DFT results

Ti3AlC2 (P63/mmc), spin-orbit: if heavy by phonons alone in r2SCAN, at 300 K => phonon-limited resistivity at 300 K in r2SCAN, with any correction for spin-orbit coupling 16.92 μΩ cm, mean free path of electrons at 300 K in r2SCAN, with any correction for spin-orbit coupling 12.2 nm